Calculated properties

Q: What does r²SCAN+rVV10 give for NaInSe2(10-14) with a Ti3AlN(100) overlayer (remark: this method failed a lab check: work of separation)?
A: The interfacial work of separation is 1.79 J m-2.

Task: estimate the r²SCAN+rVV10 result for SnO2(110) with a KO(110) overlayer, lattice match 4.
Answer: interfacial work of separation 1.57 J m-2, shortest interfacial contact distance 2.13 angstrom and interfacial dipole -3.89 eV

Task: estimate the r²SCAN+rVV10 result for Y3GaO6(110) with a PtSb(10-10) overlayer, lattice match 2 (remark: this method failed a lab check: work of separation).
Answer: interfacial work of separation 0.605 J m-2

Task: estimate the r²SCAN+rVV10 result for BiTaO4(010) with an Au(111) overlayer (remark: this method failed a lab check: work of separation).
Answer: interfacial work of separation 0.472 J m-2

Task: estimate the r²SCAN+rVV10 result for ZnCl2(010) with a CoSi(100) overlayer (remark: this method failed a lab check: work of separation).
Answer: interfacial work of separation 0.993 J m-2

Task: estimate the r²SCAN+rVV10 result for SrMg2As2(10-11) with a ZnTe(100) overlayer.
Answer: interfacial work of separation 0.713 J m-2, shortest interfacial contact distance 2.42 angstrom and interfacial dipole 1.23 eV

Task: estimate the r²SCAN+rVV10 result for TaIr3(111) with a NbIr3(111) overlayer.
Answer: interfacial work of separation 6.57 J m-2, shortest interfacial contact distance 2.72 angstrom and work function of the film minus that of the substrate -0.0789 eV

Q: What does r²SCAN+rVV10 give for CoSi2(110) with a FePt(100) overlayer?
A: The interfacial work of separation is 4.36 J m-2, the shortest interfacial contact distance is 2.40 angstrom and the work function of the film minus that of the substrate is -0.172 eV.